Q: What does ωB97M-V//ωB97X-D3(BJ) give for the gas-phase abstraction reaction of H atoms with SiCl(CH<sub>3</sub>)<sub>3</sub> to give SiCl(CH<sub>2</sub>)(CH<sub>3</sub>)<sub>2</sub> and H<sub>2</sub> (remark: this method missed its lab check on activation energies)?
A: The activation enthalpy at 298 K (from separated reactants, doublet path) is 38.5 kJ/mol.